First-principles data

Q: What does r2SCAN+rVV10 give for antipolar o-HfO2 (Pbca) with 3.12% of cation sites occupied by Mg and 6.25% by Nb (fully relaxed, single Hf29Nb2MgO64 SQS)?
A: The average AIM (Bader) charge of Nb is 2.88 e, the average AIM (Bader) charge of Hf is 2.73 e, the average AIM (Bader) charge of Mg is 1.78 e and the average AIM (Bader) charge of O is -1.35 e.